Simulation summary

A nanosheet of Mo₃NbS₈ was studied in hybrid DFT (HSE06), where its average DOS within approximately ±0.4 eV of the Fermi level equals 0.198 states/eV per atom.
Within r²SCAN+D3(BJ), TiTa5 (P21/m) is found to have an average DOS within approximately ±0.4 eV of the Fermi level of 1.351 states/eV per atom.
LaPdCuZn (R3m) was studied in r²SCAN+SOC, where its average DOS within approximately ±0.4 eV of the Fermi level equals 0.571 states/eV per atom.
Within hybrid DFT (HSE06), Al_Si in Fe₂Si (P3̄m1) (site fraction 1/12) is found to have an average DOS within approximately ±0.4 eV of the Fermi level of 0.369 states/eV per atom, a spin polarisation in the vicinity of the Fermi level of -31.02 %, a total spin magnetic moment of the cell of 53.59 μ_B and a largest local magnetic moment (spin contribution) of 2.962 μ_B.
Within AM05, Zn_Ni (q = 0) in ZnNi₂Sc (P4/mmm) (32 atoms per supercell) is found to have an average DOS within approximately ±0.4 eV of the Fermi level of 0.476 states/eV per atom.
ZrTiSe4 (C2/m) was studied in DFT (LDA), where its average DOS within approximately ±0.4 eV of the Fermi level equals 0.287 states/eV per atom.
Cl_S in Sn₃Ge₂S₂Se₈ (P3̄m1) (site fraction 1/6) was studied in optB86b-vdW, where its average DOS within approximately ±0.4 eV of the Fermi level equals 0.378 states/eV per atom.
Within DFT (PBEsol), SnCd₄S₃Te₂ (Cm) is found to have an average DOS within approximately ±0.4 eV of the Fermi level of 0.190 states/eV per atom.
Within r²SCAN+SOC, Sn_Hf in NbZrHfN₃ (P6̄m2) (site fraction 1/8) is found to have an average DOS within approximately ±0.4 eV of the Fermi level of 0.267 states/eV per atom.
A neutral S vacancy (site 2 of 9) in Hf4VS9Te (P3m1) (45-atom cell) was studied in rVV10, where its average DOS within approximately ±0.4 eV of the Fermi level equals 0.405 states/eV per atom, its spin polarisation in the vicinity of the Fermi level equals 32.52 %, its total spin magnetic moment of the cell equals 3.487 μ_B and its largest local magnetic moment (spin contribution) equals 1.247 μ_B.
Within DFT (r2SCAN), a neutral Pd-on-Au antisite in Ba2PdAu6Si (R-3m) (30-atom cell) is found to have an average DOS within approximately ±0.4 eV of the Fermi level of 0.350 states/eV per atom.
Ti_Cu (q = 0) (next to 4 Co, 4 Cu and 6 Ti) in Cu₃CoTi₄ (I4mm) (32 atoms per supercell) was studied in hybrid DFT (HSE06), where its average DOS within approximately ±0.4 eV of the Fermi level equals 0.584 states/eV per atom.
A neutral W-on-Mn antisite in WMn2 (Fd-3m) (24-atom cell) was studied in DFT (r2SCAN), where its average DOS within approximately ±0.4 eV of the Fermi level equals 1.169 states/eV per atom.
Within r²SCAN-L, Y_Hf in Zn₄ZrHf (F4̄3m) (site fraction 1/4) is found to have an average DOS within approximately ±0.4 eV of the Fermi level of 0.928 states/eV per atom.
Zr_Hf in AlPd₆Hf (P4/mmm) (site fraction 1/4) was studied in DFT (PBEsol), where its average DOS within approximately ±0.4 eV of the Fermi level equals 0.464 states/eV per atom.
V_La (q = 0) in Sn₄IrPd₃La₂ (P4̄m2) (30 atoms per supercell) was studied in N12, where its average DOS within approximately ±0.4 eV of the Fermi level equals 0.617 states/eV per atom.